Simulation summary

Within SevenNet-l3i5 (machine-learned potential), a (1 0 0)-oriented Li₂Ba₂ThS₅ surface (C2/m, no. 12) (film thickness 12.0 Å) is found to have a surface energy per unit area of 0.4 J/m^2.

a (11-20)-oriented BeZn₃S₂Se₂ surface (R3m, no. 160) (film thickness 9.5 Å) was studied in r²SCAN, where its surface energy per unit area equals 0.5 J/m^2.

a (1 1 0)-oriented CaSiN₂ surface (I-42d, no. 122) (film thickness 7.4 Å) was studied in MS1 (remark: doubtful: it includes the strain energy of another functional's geometry), where its surface energy per unit area equals 1.5 J/m^2.

a (1 0 0)-oriented TiNbSi₄ surface (C2/m, no. 12) (film thickness 13.6 Å) was studied in r²SCAN, where its surface energy per unit area equals 1.6 J/m^2.

The (10-10) surface of CuPd6AuSn4 (P-3m1) (3.9 Å film) was studied in rev-vdW-DF2 (remark: doubtful: it includes the strain energy of another functional's geometry), where its surface energy per unit area equals 0.9 J/m^2.

a (1 0 0)-oriented ScNb₂Si₂ surface (P4/mbm, no. 127) (film thickness 13.7 Å) was studied in HSE (remark: doubtful: it includes the strain energy of another functional's geometry), where its surface energy per unit area equals 2.8 J/m^2.

Within PET-OMAD-S (machine-learned potential), a (11-20)-oriented In₂Al₃P₃Sb₂ surface (R3m, no. 160) (film thickness 4.2 Å) is found to have a surface energy per unit area of 0.5 J/m^2.

Within PET-OMat-S (machine-learned potential), a (1 0 0)-oriented Pt₃Si surface (Pnma, no. 62) (film thickness 8.3 Å) is found to have a surface energy per unit area of 1.5 J/m^2.

Within HSE, a (1 0 0)-oriented Rh₂Ge surface (Pnma, no. 62) (film thickness 5.4 Å) (remark: doubtful: it includes the strain energy of another functional's geometry) is found to have a surface energy per unit area of 2.0 J/m^2.

Within SCAN+rVV10, the (110) surface of RaSrCdSb2 (Cmc21) (9.4 Å film) (remark: doubtful: it includes the strain energy of another functional's geometry) is found to have a surface energy per unit area of 0.8 J/m^2.

a (11-20)-oriented CaAlSiH surface (P3m1, no. 156) (film thickness 8.2 Å) was studied in PET-MAD-S 1.6 (machine-learned potential), where its surface energy per unit area equals 1.0 J/m^2.

a (1 0 0)-oriented K₂NaNbSe₄ surface (I-42m, no. 121) (film thickness 15.9 Å) was studied in PET-OMat-S+D3(BJ) (machine-learned potential) (remark: doubtful: the cells may differ in a second way, such as a distortion that only some of them made, so their differences needn't come from the stated change), where its surface energy per unit area equals 0.3 J/m^2.

The (11-20) surface of TaWMo4Al2 (R-3m) (6.6 Å film) was studied in PET-MAD-S 1.6 (machine-learned potential), where its surface energy per unit area equals 2.5 J/m^2.

Within HSE, a (1 1 0)-oriented MnCu₃Al₄ surface (P4/mmm, no. 123) (film thickness 4.1 Å) (remark: doubtful: it includes the strain energy of another functional's geometry) is found to have a surface energy per unit area of 1.0 J/m^2.

Within GGA-PBEsol, a (1 1 0)-oriented ZnO surface (I4/m, no. 87) (film thickness 17.4 Å) is found to have a surface energy per unit area of 0.5 J/m^2.

a (11-20)-oriented Hf₄GePN₂ surface (P-6m2, no. 187) (film thickness 8.2 Å) was studied in r2SCAN+SOC (remark: doubtful: it includes the strain energy of another functional's geometry), where its surface energy per unit area equals 1.9 J/m^2.

Within HISS, a (1 0 0)-oriented Cu₃SbTe₄ surface (I-42m, no. 121) (film thickness 15.1 Å) (remark: doubtful: it includes the strain energy of another functional's geometry) is found to have a surface energy per unit area of 0.5 J/m^2.

Within optB88-vdW, a (0 1 0)-oriented LiSnBr₃ surface (P2₁/m, no. 11) (film thickness 4.3 Å) (remark: doubtful: it includes the strain energy of another functional's geometry) is found to have a surface energy per unit area of 0.2 J/m^2.

a (1 0 0)-oriented Rb₃AuSn₄ surface (Pmmn, no. 59) (film thickness 10.6 Å) was studied in LDA (remark: doubtful: it includes the strain energy of another functional's geometry), where its surface energy per unit area equals 0.4 J/m^2.

Within MACE-MPA-0 (machine-learned potential), the (10-10) surface of MgCN2 (R-3m) (4.7 Å film) is found to have a surface energy per unit area of 1.2 J/m^2.

Within GGA-PBEsol, the (010) surface of RbSbS2 (P-1) (9.2 Å film) is found to have a surface energy per unit area of 0.3 J/m^2.

The (3 1 1) face of purple plague (AuAl₂) (Fm-3m, no. 225) (film thickness 16.3 Å) was studied in LDA (remark: doubtful: it includes the strain energy of another functional's geometry), where its surface energy per unit area equals 1.7 J/m^2.

a (1 1 1)-oriented Cr₂Pt₆B surface (Fm-3m, no. 225) (film thickness 4.6 Å) was studied in MACE-MPA-0 (machine-learned potential), where its surface energy per unit area equals 1.4 J/m^2.

a (1 1 0)-oriented Ag₄Cu₃ surface (C2/m, no. 12) (film thickness 10.9 Å) was studied in r²SCAN, where its surface energy per unit area equals 1.3 J/m^2.